We ran GLLB-SC on a sheet of SnGeSe2 and found that its hole mass (harmonic mean over directions) is 0.373 m_e.
When Mg2Pb4S5Se (P3m1) (on the lattice of Mg2Cd4S5Se) is calculated with DFT (PBE), the hole mass (harmonic mean over directions) is 0.622 m_e.